Simulation summary

Within r2SCAN meta-GGA, hexagonal Sr₂RuNbO₆ in P6₃/mmc is found to have a compression modulus of 168 GPa.
The (001) surface of L10 NiPt in P4/mmm was studied in r2SCAN meta-GGA, where its surface energy equals 2.4 J m-2.
Within r²SCAN+rVV10, monoclinic CuTiSbS₄ in P2₁/m is found to have a magnetic moment per atom of 0.0 μB/atom.
Within r²SCAN+rVV10, GeMoO5 in C2/m is found to have an atomic volume of 11 A^3/atom.
orthorhombic YFeInGaN₄ in Pmn2₁ was studied in r2SCAN meta-GGA, where its atomic volume equals 13 A^3/atom.
orthorhombic niobium oxide phosphate was studied in r2SCAN meta-GGA, where its modulus of rigidity (G) equals 60 GPa and its modulus of elasticity in tension equals 159 GPa.
orthorhombic iron digermanide (FeGe₂) in Cmce was studied in r2SCAN meta-GGA, where its ρ equals 7.27 g cm⁻³, its energy relative to competing phases equals 199 meV/atom, its cohesion energy equals 3.98 eV per atom and its density of states at the Fermi level equals 0.45 per eV per atom. As measured, FeGe2 (tetragonal, I4/mcm) has a density of 7.7 g/cm³.
orthorhombic NiIr₂O₅ in Pnma was studied in r²SCAN+U, where its ρ equals 10.28 g cm⁻³ and its density of states at the Fermi level equals 0.271 per eV per atom.
Within r²SCAN+U, triclinic NiSc₃O₆ in P1 is found to have a calculated direct gap E_g^dir of 1.56 eV.
ReN2 in Pa-3 was studied in r2SCAN meta-GGA, where its ρ equals 11.94 g cm⁻³, its energy relative to competing phases equals 640 meV/atom and its cohesion energy equals 5.12 eV per atom.
Cr5Ge in P42/mmc was studied in r2SCAN meta-GGA, where its formation energy from the elements equals 0.2 eV per atom.
Within DFT (PBEsol), hexagonal TiTa₂W₂B₄C₃ in P6̄m2 is found to have a ρ of 12.29 g cm⁻³, an energy relative to competing phases of 34 meV/atom and a density of states at the Fermi level of 0.10 per eV per atom.